Computed values

Hf2VCN2 (I4mm) by PBEsol (remark: not the ground state) => net magnetic moment 0.08 μB/atom
intermetallic FePt<sub>2</sub>Ni<sub>9</sub> (P4/mmm) by PBE => net magnetic moment 0.77 μB/atom
CoGeNa<sub>2</sub>O<sub>4</sub> (Pmn2<sub>1</sub>), moments aligned ferromagnetically by PBEsol => net magnetic moment 0.38 μB/atom
cobalt nickel oxide (CoNiO<sub>3</sub>) (R-3), (0001) plane strained biaxially by -4.5% by PBE => net magnetic moment 0.20 μB/atom